Simulation summary

Q: What does r²SCAN+rVV10//rev-vdW-DF2 give for *AlCl₃ → *AlCl₂ + *Cl on the Al/Sc-terminated Al₃Sc(111) facet (remark: the same calculation in rev-vdW-DF2 missed its lab check)?
A: The activation barrier relative to the adsorbed reactant is 0.13 eV and the energy of the activated complex relative to the reactant in the gas phase is -1.72 eV.

Q: What does r²SCAN+rVV10//rev-vdW-DF2 give for I loss from SiFI₃* to give SiFI₂* and I* on the Si-terminated (101̄1) facet of hexagonal-phase MoSi₂ (remark: the same calculation in rev-vdW-DF2 missed its lab check)?
A: The activation barrier relative to the adsorbed reactant is 0.65 eV and the energy of the activated complex relative to the reactant in the gas phase is -0.05 eV.

Task: estimate the rev-vdW-DF2 result for the loss of chlorine from SiCl₂OCH(CH₂N(CH₃)₂)(CH₃)* to form SiClOCH(CH₂N(CH₃)₂)(CH₃)* and Cl* on the Si-terminated (111) facet of NiSi₂ (remark: this method missed its lab check).
Answer: activation barrier relative to the adsorbed reactant 0.90 eV

Task: estimate the RPBE//rev-vdW-DF2 result for AlH(CH₃)₂Cl_ads → AlH(CH₃)₂_ads + Cl_ads on aluminum-terminated RuAl(100).
Answer: activation barrier relative to the adsorbed reactant 0.04 eV

Q: What does r²SCAN+rVV10//rev-vdW-DF2 give for the bond-breaking step NH₃* → NH₂* + H* on chlorine-precovered rhodium (111), 7.0 Cl nm⁻² (1.01 nm² of surface per periodic cell) (remark: the same calculation in rev-vdW-DF2 missed its lab check on clean surfaces' barriers; the slab's lower magnetic state isn't used)?
A: The activation barrier relative to the adsorbed reactant is 1.97 eV, the transition-state energy relative to the separately adsorbed products is 0.98 eV, the energy of the activated complex relative to the reactant in the gas phase is 0.72 eV and the transition-state destabilisation relative to the clean surface, both energies referenced to the gas (positive = less stable) is 0.61 eV.

Q: What does RPBE//rev-vdW-DF2 give for the bond scission of adsorbed CH₃C(O)CHC(O)CH₂O that gives CH₃C(O)CHC(O)CHO* and H* on copper (111)?
A: The activation barrier relative to the adsorbed reactant is 0.90 eV.

Q: What does r²SCAN+rVV10//rev-vdW-DF2 give for the bond scission of adsorbed CH₃CCHCCH that gives CH₂CCHCCH* and H* on molybdenum (321) (remark: the same calculation in rev-vdW-DF2 missed its lab check)?
A: The activation barrier relative to the adsorbed reactant is 0.44 eV.

Q: What does optB88-vdW//rev-vdW-DF2 give for the reaction SiH2CH3* → SiHCH3* + H* on Ni(111) (remark: the same calculation in rev-vdW-DF2 missed its lab check)?
A: The activation barrier relative to the adsorbed reactant is 0.02 eV.

Q: What does RPBE//rev-vdW-DF2 give for the reaction CHNH2* → CNH2* + H* on Ir(111)?
A: The activation barrier relative to the adsorbed reactant is 0.74 eV.

Q: What does r²SCAN+rVV10//rev-vdW-DF2 give for the reaction CH2OH* → HCHO* + H* on Al-terminated Al3Ta(110) (remark: the same calculation in rev-vdW-DF2 missed its lab check)?
A: The activation barrier relative to the adsorbed reactant is 0.68 eV.

Q: What does rev-vdW-DF2 give for the reaction Pt(cyclo[CCHCHCHCH])* → Pt* + cyclo[CCHCHCHCH]* on Si-terminated PtSi(011) (axes b < a < c) (remark: this method missed its lab check; the saddle has no imaginary mode on a rigid slab)?
A: The activation barrier relative to the adsorbed reactant is 0.87 eV.

Task: estimate the RPBE//rev-vdW-DF2 result for the reaction SiF2N(CH3)2* → N(CH3)2* + SiF2* on Si-terminated C54-TiSi2(111).
Answer: activation barrier relative to the adsorbed reactant 0.71 eV

Task: estimate the RPBE//rev-vdW-DF2 result for the reaction Al(N(CH3)2)3F* → Al(N(CH3)2)2F* + N(CH3)2* on Al-terminated Al3Ti(110).
Answer: activation barrier relative to the adsorbed reactant 0.39 eV

Task: estimate the rev-vdW-DF2 result for the elementary step CH₂C(CH)CH₂* → CH₂CCH₂* + CH* on IrAl(110) with mixed Al/Ir termination (remark: this method missed its lab check).
Answer: activation barrier relative to the adsorbed reactant 0.63 eV

Q: What does RPBE//rev-vdW-DF2 give for the reaction AlH2(iPr-amd)* → AlH(iPr-amd)* + H* on Al/Co-terminated CoAl(110) (iPr-amd: N,N'-diisopropylacetamidinate)?
A: The activation barrier relative to the adsorbed reactant is 0.04 eV and the energy of the activated complex relative to the reactant in the gas phase is -2.49 eV.

Q: What does RPBE//rev-vdW-DF2 give for the formation of Mo(NH)* and HN(CH₃)₂* from Mo(HN(CH₃)₂)(NH)* on the Mo/N-terminated (001) facet of β-phase Mo₂N?
A: The activation barrier relative to the adsorbed reactant is 1.29 eV.

Task: estimate the rev-vdW-DF2 result for Ta(NH₂)Cl₄(ads) → Ta(NH₂)Cl₃(ads) + Cl(ads) on ε-TaN(101̄1) (N termination) (remark: this method missed its lab check; a bond is so stretched that an adsorbate may be little more than its pieces).
Answer: activation barrier relative to the adsorbed reactant 0.07 eV

Q: What does rev-vdW-DF2 give for CH₂CCCCH₂* dissociation into CH₂CC* + CH₂C* on ScSi(010) with a mixed Sc/Si termination (c < a < b) (remark: this method missed its lab check)?
A: The activation barrier relative to the adsorbed reactant is 1.30 eV and the energy of the activated complex relative to the reactant in the gas phase is -2.09 eV.

Task: estimate the r²SCAN+rVV10//rev-vdW-DF2 result for SiClN(CH₃)₂_ads → SiN(CH₃)₂_ads + Cl_ads on silicon-terminated TaSi₂(101̄2) (remark: the same calculation in rev-vdW-DF2 missed its lab check).
Answer: activation barrier relative to the adsorbed reactant 0.84 eV

Task: estimate the optB88-vdW//rev-vdW-DF2 result for the bond scission of adsorbed CH₂CNHCH that gives CH₂CNHC* and H* on ruthenium (0001) (remark: the same calculation in rev-vdW-DF2 missed its lab check).
Answer: activation barrier relative to the adsorbed reactant 0.55 eV

Task: estimate the r²SCAN+rVV10//rev-vdW-DF2 result for breakdown of SiHCH₃ already adsorbed on tungsten (110) into CH₃* and SiH* (remark: the same calculation in rev-vdW-DF2 missed its lab check).
Answer: activation barrier relative to the adsorbed reactant 1.17 eV

Q: What does RPBE//rev-vdW-DF2 give for *NH₂N → *NHN + *H on the N/Ti-terminated TiN(100) facet?
A: The activation barrier relative to the adsorbed reactant is 1.08 eV.

Task: estimate the r²SCAN+rVV10//rev-vdW-DF2 result for the reaction CHNH2* → CHNH* + H* on Pt(111) (remark: the same calculation in rev-vdW-DF2 missed its lab check).
Answer: activation barrier relative to the adsorbed reactant 1.03 eV

Q: What does optB88-vdW//rev-vdW-DF2 give for SiHBr₂_ads → SiBr₂_ads + H_ads on silicon-terminated NbSi₂(101̄2) (remark: the same calculation in rev-vdW-DF2 missed its lab check)?
A: The activation barrier relative to the adsorbed reactant is 0.24 eV.

Q: What does RPBE//rev-vdW-DF2 give for the reaction SiOH* → OH* + Si* on Si-terminated Mo3Si(110)?
A: The activation barrier relative to the adsorbed reactant is 0.57 eV.

Q: What does r²SCAN+rVV10//rev-vdW-DF2 give for the reaction chain-C6* → CCCC* + C2* on Al-terminated γ-TiAl(110) (chain-C6: a chain of bare carbon atoms) (remark: the same calculation in rev-vdW-DF2 missed its lab check; the slab's lower magnetic state isn't used)?
A: The activation barrier relative to the adsorbed reactant is 1.08 eV.

Q: What does optB88-vdW//rev-vdW-DF2 give for dissociation of cyclo[CH₂CH₂CH₂CH₂CH₂CH₂CHCH]* into cyclo[CH₂CH₂CH₂CHCH₂CH₂CHCH]* and H* on the Al-terminated (001) slab of θ-CuAl₂ (remark: the same calculation in rev-vdW-DF2 missed its lab check)?
A: The activation barrier relative to the adsorbed reactant is 1.94 eV and the energy of the activated complex relative to the reactant in the gas phase is 0.65 eV.

Q: What does optB88-vdW//rev-vdW-DF2 give for *CH₂CHCC → *CHCHCC + *H on the Al/Rh-terminated RhAl(110) facet (remark: the same calculation in rev-vdW-DF2 missed its lab check)?
A: The activation barrier relative to the adsorbed reactant is 0.69 eV.

Q: What does r²SCAN+rVV10//rev-vdW-DF2 give for the reaction Al(C2H5)(EtCp)* → Al(EtCp)* + C2H5* on Al/Ni-terminated NiAl(110) (remark: the same calculation in rev-vdW-DF2 missed its lab check)?
A: The activation barrier relative to the adsorbed reactant is 0.18 eV.

Q: What does optB88-vdW//rev-vdW-DF2 give for the reaction SiCl2OC(CH3)(CHC(CH3)(O))* → SiClOC(CH3)(CHC(CH3)(O))* + Cl* on Si-terminated IrSi(011) (axes b < a < c) (remark: the same calculation in rev-vdW-DF2 missed its lab check)?
A: The activation barrier relative to the adsorbed reactant is 0.17 eV.

Q: What does rev-vdW-DF2 give for iodine transfer from adsorbed SiI₃N(C(CH₃)(NCH₃))(CH₃) to the Co/Si-terminated CoSi(100) surface leaving adsorbed SiI₂N(C(CH₃)(NCH₃))(CH₃) (remark: this method missed its lab check; a lower, chelated state may have been missed; the saddle is mainly another motion than the bond's breaking)?
A: The activation barrier relative to the adsorbed reactant is 0.05 eV.

Q: What does RPBE//rev-vdW-DF2 give for the reaction PH2* → PH* + H* on Ni-terminated δ-Ni2Si(100) (axes b < a < c)?
A: The activation barrier relative to the adsorbed reactant is 0.53 eV.